First-principles data

Task: estimate the optB88-vdW on rev-vdW-DF2 geometries result for an ordered monolayer of the carboxylic acid C19H38O2 (R-COOH → RCOO* + ½ H2, R = octadecyl) on bare Mo2N(001) in its β phase (3.69 molecules/nm², 2 per cell) (remark: not checked against measurements; r2SCAN+rVV10's magnetism here may be an artefact; noisy by about 0.05 eV).
Answer: Φ_bare 4.15 eV

Q: What does rev-vdW-DF2 give for an ordered monolayer of the phosphonic acid C18H39O3P (R-PO(OH)2 → RPO3H* + ½ H2, R = octadecyl) on unmodified aluminum (111) (4.15 molecules/nm², 2 per cell) (remark: not checked against measurements)?
A: The Φ_bare is 4.25 eV.

Task: estimate the BEEF-vdW on rev-vdW-DF2 geometries result for an ordered monolayer of the carboxylic acid C13H23F3O2 (R-COOH → RCOO* + ½ H2, R = 12,12,12-trifluorododecyl) on bare W(110) (4.72 molecules per nm², 1 per cell) (remark: not checked against measurements).
Answer: Φ_bare 5.07 eV

Q: What does optB88-vdW on rev-vdW-DF2 geometries give for an ordered monolayer of the thiol C2H6S (R-SH → RS* + ½ H2, R = ethyl) on bare RuAl(110) (5.32 molecules per nm², 2 per cell) (remark: not checked against measurements; r2SCAN+rVV10's magnetism here may be an artefact; noisy by about 0.05 eV)?
A: The Φ_bare is 4.91 eV.

Q: What does optB88-vdW on rev-vdW-DF2 geometries give for an ordered monolayer of the carboxylic acid C13H26O2 (R-COOH → RCOO* + ½ H2, R = dodecyl) on unmodified niobium (110) (4.34 molecules/nm², 1 per cell) (remark: not checked against measurements; noisy by about 0.05 eV)?
A: The Φ_bare is 4.71 eV.

Task: estimate the optB88-vdW on rev-vdW-DF2 geometries result for an ordered monolayer of the alcohol C4H10O (R-OH → RO* + ½ H2, R = butyl) on unmodified gold (111) (4.58 molecules/nm², 1 per cell) (remark: not checked against measurements; noisy by about 0.05 eV; without the herringbone reconstruction).
Answer: Φ_bare 5.46 eV

Task: estimate the optB88-vdW on rev-vdW-DF2 geometries result for an ordered monolayer of the alkyne C10H18 (R-C≡CH → RCC* + ½ H2, R = octyl) on unmodified tantalum (110) (3.72 molecules/nm², 2 per cell) (remark: not checked against measurements; noisy by about 0.05 eV).
Answer: Φ_bare 4.99 eV

Task: estimate the optB88-vdW on rev-vdW-DF2 geometries result for an ordered monolayer of the amine C10H6F17N (R-NH2 → RNH2*, R = 1H,1H,2H,2H-perfluorodecyl) on bare Cu(110) (2.79 molecules per nm², 1 per cell) (remark: not checked against measurements; noisy by about 0.05 eV).
Answer: Φ_bare 4.76 eV

Q: What does r2SCAN+rVV10 on rev-vdW-DF2 geometries give for an ordered monolayer of the amine C18H39N (R-NH2 → RNH2*, R = octadecyl) on unmodified silver (111) (3.97 molecules/nm², 2 per cell) (remark: not checked against measurements)?
A: The Φ_bare is 4.55 eV.

Q: What does BEEF-vdW on rev-vdW-DF2 geometries give for an ordered monolayer of the carboxylic acid C13H26O2 (R-COOH → RCOO* + ½ H2, R = dodecyl) on unmodified titanium (0001) (3.85 molecules/nm², 2 per cell) (remark: not checked against measurements; r2SCAN+rVV10's magnetism here may be an artefact)?
A: The Φ_bare is 4.53 eV.

Task: estimate the optB88-vdW on rev-vdW-DF2 geometries result for an ordered monolayer of the phosphonic acid C11H23O3P (R-PO(OH)2 → RPO3H* + ½ H2, R = undec-10-enyl) on unfunctionalized TiN(100) (3.74 molecules/nm², 1 per cell) (remark: not checked against measurements; noisy by about 0.05 eV).
Answer: Φ_bare 3.20 eV

Q: What does r2SCAN+rVV10 on rev-vdW-DF2 geometries give for an ordered monolayer of the amine C6H7N (R-NH2 → RNH2*, R = phenyl) on clean θ-TaN(0001) slab terminated in Ta (4.48 molecules/nm², 2 per cell) (remark: not checked against measurements)?
A: The Φ_bare is 5.24 eV.